First-principles data

Crystal  Case  Theory  Remark  Si 2p3/2 CLS w.r.t. Si coordinated to 2 N and 2 C in the free Me2Si(NMe2)2 molecule [eV]  Initial-state part of the Si 2p3/2 shift (relative to Si bonded to 2 N and 2 C in gaseous SiMe2(NMe2)2) [eV]  Final-state (screening) part of the Si 2p3/2 shift (relative to Si bonded to 2 N and 2 C in gaseous SiMe2(NMe2)2) [eV]
amorphous SiO₂ with 4.1 OH groups/nm²  Si atom (in C2H6Si; bonded to 2 C, and to 2 O of the surface) of the adsorbed product of the step O-H* + O-SiMe2(NMe2)* → (O)2SiMe2* + HNMe2 (earlier: SiMe2(NMe2)2 binds at O-H and loses NMe2 as HNMe2), adsorbed at a surface density of 0.69 × 10¹⁴ per cm²  r2SCAN ΔSCF on r2SCAN+rVV10 geometries  not checked against measurements; one small patch, and a learned potential made the glass; the surface is metastable, as it has a lower form; the product may have lower forms  1.72  1.98  -0.26